Computed values

## NbCu (P63/mmc)
HISS results
computed VBM–CBM gap: 0.00 eV

## InZn (I41/amd), on the lattice of InSn
DFT-PBEsol results
ρλ perpendicular to the c-axis: 7.765 10⁻¹⁶ Ω m²
ρ0λ along c: 9.525 10⁻¹⁶ Ω m²

## BeLi2Br4 (beryllium lithium bromide) (I-42m, #121)
DFT-HSE06 results
E_f: -1.51 eV/atom

## intermetallic TaMoPt2 (Cmmm, #65)
optB88-vdW results
remark: doubtful: it includes the strain energy of another functional's geometry
E_f: -0.50 eV/atom

## cubic CsCdCl3
PET-OMAD-S (machine-learned potential) results
longitudinal sound velocity vl (polycrystalline): 3.645 km s⁻¹
polycrystalline shear wave velocity: 1.984 km s⁻¹
ΘD (elastic): 216.5 K

## Ra4BiP3H4 (R3m, #160)
DFT-HSE06 results
computed direct band gap: 1.269 eV
orientationally averaged effective hole mass (harmonic average): 0.279 m₀

## TaTi3Si4 (tantalum titanium silicide) (Pm, #6)
DFT-r2SCAN results
mass density: 6.130 g/cc
avg. NN distance rNN: 2.478 angstrom
a-axis length: 4.994 angstrom
cell parameter along the b axis: 3.657 angstrom
c-axis length: 6.480 angstrom
angle β between the conventional lattice vectors a and c: 90.08 degrees

## rock-salt TiN, (111) in-plane biaxial strain of -2%
DFT-PBEsol results
computed VBM–CBM gap: 0.00 eV
experiment: unstrained TiN (rock-salt (B1), Fm-3m): band gap = 0 eV (a metal, no gap)